Computed values

DFT (PBE) run on TlGaF4 (I-4m2) finished: average electronic part of the relative permittivity = 2.448, n∞ (orientational average) = 1.565, extraordinary minus ordinary refractive index = 0.022, minimum optical phonon frequency ω_min at the Γ point (imaginary modes negative) = -59.56 cm⁻¹
DFT (PBE) run on GaP, +2.4% biaxial strain in (001), no Poisson relaxation (remark: doubtful) finished: average electronic part of the relative permittivity = 11.24, n∞ (orientational average) = 3.353; vs lab value: unstrained GaP (F-43m): electronic permittivity = 9.1 (optical dielectric constant); unstrained GaP (zincblende, F-43m): refractive index = 3.45 (298 K)